DFT results

4H-BaGeO3 (P63/mmc) was studied in r2SCAN meta-GGA, where its volume equals 12.8 Å³ per atom.
Within r2SCAN meta-GGA, tetragonal Ba4CoOS4 (P4/nmm) is found to have a magnetic moment of 0.00 μB per atom.